First-principles data

We ran r²SCAN on ordered Sn0.25Si0.75 (space group P-4m2) (+3% uniaxial strain along [100]) and found that its E(ε) − E(0) is 8.519 meV atom⁻¹ and its uniaxial stress σ (positive in tension) is 3.814 GPa.
When zinc blende beryllium telluride (+6.75% shear strain between [110] and [001]) is calculated with PBEsol+D3(BJ), the E(ε) − E(0) is 16.14 meV atom⁻¹ and the shear stress component is 3.596 GPa.
When YScAlN3 (space group P3m1) (+1.6% uniaxial strain along [1-100], other dimensions held) is calculated with PBEsol, the E(ε) − E(0) is 3.066 meV atom⁻¹ and the uniaxial stress σ (positive in tension) is 5.673 GPa.
When boron nitride (space group F-43m) (-1.5% uniaxial strain along [111], other dimensions held) is calculated with r²SCAN, the E(ε) − E(0) is 4.544 meV atom⁻¹ and the uniaxial stress σ (positive in tension) is -15.97 GPa.
When F1 Ge1 La1 N2 (space group Cmcm) (-2.4% uniaxial strain along [100], other dimensions held) is calculated with PBEsol+D3, the E(ε) − E(0) is 3.600 meV atom⁻¹ and the uniaxial stress σ (positive in tension) is -3.284 GPa.
When H5 Ir1 Sr2 (space group I4mm) (+2.4% uniaxial strain along [001]) is calculated with PBEsol+D3(BJ), the E(ε) − E(0) is 2.001 meV atom⁻¹ and the uniaxial stress σ (positive in tension) is 2.083 GPa.
When CuAlTe2 (space group I-42d) (-0.8% biaxial strain in the (001) plane) is calculated with PET-OMat-S (machine-learned potential), the E(ε) − E(0) is 0.702 meV atom⁻¹ and the average of the two in-plane principal stresses (tension taken as positive) is -0.486 GPa.
When silica (space group C2) (+1.5% uniaxial strain along [100], other dimensions held) is calculated with Tersoff (force field), the E(ε) − E(0) is 1.600 meV atom⁻¹ and the uniaxial stress σ (positive in tension) is 1.848 GPa.
When ordered GeS0.2Se0.2Te0.6 (space group Cm) (+2% biaxial strain in the (001) plane) is calculated with optB86b-vdW, the E(ε) − E(0) is 3.812 meV atom⁻¹ and the average of the two in-plane principal stresses (tension taken as positive) is 1.195 GPa.
When LaAgCdSb2 (space group P3m1) (+4.5% shear strain between [11-20] and [1-100]) is calculated with r²SCAN, the E(ε) − E(0) is 5.730 meV atom⁻¹ and the shear stress component is 1.413 GPa.
When ordered GaP0.2As0.2Sb0.6 (space group R3m) (+1% uniaxial strain along [11-20]) is calculated with HSE06, the E(ε) − E(0) is 0.852 meV atom⁻¹ and the uniaxial stress σ (positive in tension) is 1.008 GPa.
We ran PET-OMAD-S (machine-learned potential) on Al6 N5 P1 (space group P31m) (-2.4% biaxial strain in the (0001) plane) and found that its E(ε) − E(0) is 16.61 meV atom⁻¹ and its average of the two in-plane principal stresses (tension taken as positive) is -9.820 GPa.